DFT results

## Bi2O4Zn [C2/m]
r2SCAN results
principal EFG component V_zz at the Bi site: -61.4 ×10²¹ V/m²
quadrupole asymmetry parameter for bismuth: 0.36
size of the Bi NMR quadrupolar coupling C_Q: 626 MHz
position of the highest-frequency peak in the bismuth NQR spectrum: 103 MHz
principal EFG component V_zz at the Zn site: -9.36 ×10²¹ V/m²
quadrupole asymmetry parameter for zinc: 0.49